{"compound": "hexagonal BN", "system": "nitrogen–magnesium defect pair (NB–MgB), at the measured lattice, charge 0, C1 symmetry, atom: the defect's N, with 3 N as neighbours", "method": "r2SCAN", "on-site force constant along the stiffest axis (all other atoms fixed) [eV/Å²]": 61.4, "self-force constant along the middle principal axis with the rest of the lattice frozen [eV/Å²]": 48.6, "lowest eigenvalue of the single-atom Hessian (all other atoms frozen) [eV/Å²]": 4.95}
{"compound": "ZB GaAs", "system": "sulfur–gallium defect pair (SAs–GaAs), charge +1, Cs symmetry, atom: the defect's S, with 4 Ga as neighbours", "method": "r2SCAN", "remark": "the ground state's spin is unsure", "on-site force constant along the stiffest axis (all other atoms fixed) [eV/Å²]": 7.04, "self-force constant along the middle principal axis with the rest of the lattice frozen [eV/Å²]": 6.68, "lowest eigenvalue of the single-atom Hessian (all other atoms frozen) [eV/Å²]": 6.22}
{"compound": "2H-WSe₂", "space_group": "P6₃/mmc", "system": "vacancy–chlorine defect pair (VSe–ClSe), 2H polytype, at the measured lattice, charge -1, Cs symmetry, atom: the defect's Cl, with 3 W as neighbours", "method": "r2SCAN", "on-site force constant along the stiffest axis (all other atoms fixed) [eV/Å²]": 10.2, "self-force constant along the middle principal axis with the rest of the lattice frozen [eV/Å²]": 9.75, "lowest eigenvalue of the single-atom Hessian (all other atoms frozen) [eV/Å²]": 9.52}
{"compound": "HfO2", "space_group": "Pca21", "system": "C on O's site next to interstitial H, charge +3, at a 3-fold site of O, C1 symmetry, atom: the defect's H, with 1 C and 2 Hf as neighbours", "method": "r2SCAN", "on-site force constant along the stiffest axis (all other atoms fixed) [eV/Å²]": 31.7, "self-force constant along the middle principal axis with the rest of the lattice frozen [eV/Å²]": 6.52, "lowest eigenvalue of the single-atom Hessian (all other atoms frozen) [eV/Å²]": 4.26, "harmonic zero-point energy difference (H minus D) [meV]": 94}
{"compound": "MgO", "space_group": "Fm3̄m", "system": "vacancy–boron defect pair (VO–BMg), charge +2, Cs symmetry, atom: the defect's B, with 3 O and 3 Mg as neighbours", "method": "r2SCAN", "on-site force constant along the stiffest axis (all other atoms fixed) [eV/Å²]": 41.6, "self-force constant along the middle principal axis with the rest of the lattice frozen [eV/Å²]": 40.2, "lowest eigenvalue of the single-atom Hessian (all other atoms frozen) [eV/Å²]": 16.5}
{"compound": "rhombohedral AlLaO₃", "space_group": "R3̄c", "system": "hydrogen–nitrogen defect pair (Hᵢ–N_{O}), charge 0, C1 symmetry, atom: the defect's N, with 1 H, 2 Al and 2 La as neighbours", "method": "r2SCAN", "on-site force constant along the stiffest axis (all other atoms fixed) [eV/Å²]": 50.3, "self-force constant along the middle principal axis with the rest of the lattice frozen [eV/Å²]": 20.9, "lowest eigenvalue of the single-atom Hessian (all other atoms frozen) [eV/Å²]": 9.81}
{"compound": "2H-AlN", "system": "vacancy–oxygen defect pair (VN–ON), charge -2, Cs symmetry, atom: the defect's O, with 3 Al as neighbours", "method": "r2SCAN", "on-site force constant along the stiffest axis (all other atoms fixed) [eV/Å²]": 23.2, "self-force constant along the middle principal axis with the rest of the lattice frozen [eV/Å²]": 15.3, "lowest eigenvalue of the single-atom Hessian (all other atoms frozen) [eV/Å²]": 6.00}
{"compound": "cubic Y2O3", "space_group": "Ia-3", "system": "Al on Y's site next to N on O's site, charge +2, C1 symmetry, atom: the defect's Al, with 3 O and 1 N as neighbours", "method": "r2SCAN", "on-site force constant along the stiffest axis (all other atoms fixed) [eV/Å²]": 27.4, "self-force constant along the middle principal axis with the rest of the lattice frozen [eV/Å²]": 22.6, "lowest eigenvalue of the single-atom Hessian (all other atoms frozen) [eV/Å²]": 17.2}
{"compound": "wurtzite GaN", "space_group": "P63mc", "system": "B on Ga's site next to interstitial N, charge 0, Cs symmetry, atom: the defect's B, with 4 N as neighbours", "method": "r2SCAN", "on-site force constant along the stiffest axis (all other atoms fixed) [eV/Å²]": 32.1, "self-force constant along the middle principal axis with the rest of the lattice frozen [eV/Å²]": 16.4, "lowest eigenvalue of the single-atom Hessian (all other atoms frozen) [eV/Å²]": 14.9}
{"compound": "Cu2O", "space_group": "Pn-3m", "system": "Na on Cu's site next to interstitial H, charge +1, C1 symmetry, atom: the defect's H, with 1 O and 1 Na as neighbours", "method": "r2SCAN", "remark": "the structure may be metastable in r2SCAN", "on-site force constant along the stiffest axis (all other atoms fixed) [eV/Å²]": 39.6, "self-force constant along the middle principal axis with the rest of the lattice frozen [eV/Å²]": 2.59, "lowest eigenvalue of the single-atom Hessian (all other atoms frozen) [eV/Å²]": 1.74, "harmonic zero-point energy difference (H minus D) [meV]": 84}
{"compound": "beta-SiC", "system": "interstitial nitrogen (Nᵢ), 3C polytype, charge 0, C2v symmetry, atom: the defect's N, with 1 C and 2 Si as neighbours", "method": "r2SCAN", "on-site force constant along the stiffest axis (all other atoms fixed) [eV/Å²]": 48.3, "self-force constant along the middle principal axis with the rest of the lattice frozen [eV/Å²]": 43.2, "lowest eigenvalue of the single-atom Hessian (all other atoms frozen) [eV/Å²]": 4.28}
{"compound": "C", "space_group": "Fd3̄m", "system": "oxygen–oxygen defect pair (OC–OC), charge +1, Cs symmetry, atom: the defect's O with the longer distance to its nearest C, with 3 C as neighbours", "method": "r2SCAN", "on-site force constant along the stiffest axis (all other atoms fixed) [eV/Å²]": 30.6, "self-force constant along the middle principal axis with the rest of the lattice frozen [eV/Å²]": 30.0, "lowest eigenvalue of the single-atom Hessian (all other atoms frozen) [eV/Å²]": 23.8}